We ran HSE06 on Cu2Ga2Se3Te (C2) and found that its theoretical smallest direct gap is 1.316 eV.

When RbKI2O6 (Pm) is calculated with HSE06, the theoretical smallest direct gap is 3.966 eV.

When GaAl5P5As (Cm) (at 3 GPa) is calculated with HSE06, the theoretical smallest direct gap is 2.506 eV.

When KLiMgTe2 (I-4m2) is calculated with N12-SX, the theoretical smallest direct gap is 3.290 eV and the hole mass (harmonic mean over directions) is 0.663 m_e.

As measured, unstrained NbO4Sb (Pna21) has a band gap of 3.12 eV (powder). When NbO4Sb (Cmc2_1) (biaxial ε_∥ = +0.8%, (001) plane) is calculated with HSE06, the theoretical smallest direct gap is 3.598 eV, the energy relative to the unstrained cell is 1.259 meV/atom and the mean in-plane stress, positive in tension is 1.777 GPa.

When CdHg2SeTe2 (Cm) is calculated with HSE06, the theoretical smallest direct gap is 0.293 eV.

When I6SnSr2 (C2/m) (+3% (001) biaxial strain, out-of-plane dimension fixed) is calculated with HSE06+D3(BJ), the theoretical smallest direct gap is 3.133 eV, the energy relative to the unstrained cell is 7.801 meV/atom and the mean in-plane stress, positive in tension is 0.905 GPa.

In the lab, unstrained ZnSe (wurtzite, P63mc) shows a band gap of 2.83 eV (300 K, direct). When wurtzite ZnSe (P63mc) (+5.4% shear strain between [11-20] and [1-100]) is calculated with HSE06, the theoretical smallest direct gap is 2.334 eV.

We ran HSE06 on MgO4Ru (Pnc2) (biaxial ε_∥ = -0.8%, (001) plane) (remark: doubtful) and found that its theoretical smallest direct gap is 1.103 eV.

We ran DSH on AgCNS (R3m) (uniaxially strained by +1.5% along [1-100]) and found that its theoretical smallest direct gap is 5.275 eV.

We ran HSE06 on CsGaSe2 (C2/c) and found that its theoretical smallest direct gap is 3.540 eV.

When Pb4S4SeZn (R3m) is calculated with PBEsol, the theoretical smallest direct gap is 1.222 eV.